HSE predicts that C16H14N4 (P-1) has a calculated band gap of 3.35 eV.
HSE gives MgBaSe2 (Pnma) a calculated band gap of 2.52 eV.
r²SCAN predicts that Ti3TeO8 (P1) has a calculated band gap of 3.69 eV.
HSE gives Cr2Cs3Br9 (P63/mmc) a calculated band gap of 2.96 eV.
r²SCAN gives Ir2Ta (I41/amd) a calculated band gap of 0.00 eV.
HSE gives NaZnMoO5H (Pnma) a calculated band gap of 4.71 eV.
HSE gives PaO(OH)Se (P21/m) a calculated band gap of 1.22 eV.
r²SCAN predicts that CuPd8P2 (C2/m) has a calculated band gap of 0.00 eV.
HSE predicts that C13H8BrN3O (P-1) has a calculated band gap of 3.38 eV.
HSE gives PtCo2Fe (I-4m2) a calculated band gap of 0.00 eV.
HSE gives Y2PbI2 (P-3m1) a calculated band gap of 0.32 eV.
r²SCAN predicts that Ti4NbS8 (R-3m) has a calculated band gap of 0.00 eV.